compound	symmetry	system	theory	r²SCAN+rVV10 κl,avg at T = 300 K [W m-1 K-1]
YRbTe2	P63/mmc	-	Boltzmann equation in r2SCAN+rVV10	2.72
Ba4HgZnAs4	I222	temperature: 300	Boltzmann equation in r2SCAN+rVV10	0.74